DFT (r2SCAN) predicts that a sheet of PtTe (R-3m) (2 layers) has a WF of 4.75 eV.